DFT results

Ru (0001), bare, (tert-butylimido)tris(dimethylamido)tantalum adsorbed on a full inhibitor layer of butanethiol (bound by BuSH → C4H9S* + ½ H2; 5.7 per nm²), lateral cell area: 1.57 nm² by transition-state theory on optB88-vdW//r²SCAN+rVV10 (remark: not checked against measurements; with estimated vibrations) → log10 of the rate constant for non-dissociative desorption in s⁻¹ at 150 °C 9.4, log10 of the rate constant for non-dissociative desorption in s⁻¹ at 250 °C 11.4, log10 of the rate constant for non-dissociative desorption in s⁻¹ at 350 °C 12.8